Computed values

With MS-B86bl, we obtain for orthorhombic Hf₂K₂Br₅Cl (Amm2) (remark: doubtful: it includes the strain energy of another functional's geometry) a mixing enthalpy with respect to P63/mmc KHfCl₃ and P63/mmc KHfBr₃ of -1.464 meV atom⁻¹.

With MS-B86bl, we obtain for orthorhombic Hf₂K₂BrCl₅ (Amm2) (remark: doubtful: it includes the strain energy of another functional's geometry) a mixing enthalpy with respect to P63/mmc KHfCl₃ and P63/mmc KHfBr₃ of -1.821 meV atom⁻¹.